First-principles data

We ran transition-state theory on HSE06-D3(BJ)//r²SCAN+rVV10 on the reaction [C2H2N3]* + HfCp(NMe2)3 → NMe2* + [C2H2N3]Hf(C5H5)(NMe2)2* (HfCp(NMe2)3 = (cyclopentadienyl)tris(dimethylamido)hafnium) at a full inhibitor layer of 1,2,4-triazole (bound by triazole + OH* → C2H2N3* + H2O; 4.2 per nm²), less one molecule per cell, on amorphous HfO₂ with 6.7 OH/nm² (1.19 nm² cell, gas at 10 Pa) (remark: not checked against measurements; an unconfirmed saddle; one patch of a glass that a learned potential made; with estimated vibrations) and found that its log10 of the first-order rate constant for reaction of the adsorbed species, in s⁻¹, at 250 °C is -5.1.